DFT results

Compound; Case; Theory; Remark; ε(+2/0) − E_VBM (orthorhombic Hf0.5Zr0.5O2) [eV]; ε(0/-2) − E_VBM (orthorhombic Hf0.5Zr0.5O2) [eV]
O vacancy with 2 Al in place of Hf and Zr beside it near the interface of orthorhombic Hf0.5Zr0.5O2(100) on amorphous SiO2; located 0.3 Å inside the orthorhombic Hf0.5Zr0.5O2 layer from interface 1; TASK; "one site in one model; the same calculation in HSE06 missed its lab check"; 0.65; 3.99